- ZrVSi2 (Pmc2_1, No. 26): DFT (PBE) DOS near EF (about ±0.2 eV) 0.632 states/eV per atom